Calculated properties

Compound	Space group	Case	Method	Remark	Result
tetragonal zircon BiVO4	I41/amd, tetragonal	interstitial H	r2SCAN with HSE06 band edges	further charges may be stable	300 K emission peak width (FWHM) for capture of a VBM hole by the 0 charge state 0.70 eV
sodium iron oxide (Na4Fe2O5)	P21/c, monoclinic	(10-2) facet, O termination above Na, from the bulk band edges	hybrid DFT (HSE06)	-	VBM depth below vacuum 5.57 eV